Q: What does r²SCAN give for monoclinic HgCdO2(3 1 -1) surface (C2/m) (terminated by O over HgCd, from the bulk band edges)?
A: The electron affinity is 4.45 eV.

Task: estimate the r2SCAN+U result for beta-BiFeO3(1 1 0) surface (Pnma) (terminated by Bi over a half-occupied layer of O, O and O).
Answer: γ_surf 0.90 J/m^2

Task: estimate the r²SCAN result for La on Hf's site next to Mg on Hf's site in HfO2 (Pca21) (remark: the host may rearrange around La_Hf–Mg_Hf(+2); the host may rearrange around La_Hf(+1); the host may rearrange around Mg_Hf(+1)).
Answer: complex binding energy (positive means attraction) for La_{Hf}^{+} + Mg_{Hf}^{+} ⇌ (La_{Hf}-Mg_{Hf})^{2+} 0.83 eV

Q: What does r2SCAN+rVV10 give for monoclinic MgZnF4 (C2/m)?
A: The volume is 11.7 Å3/atom.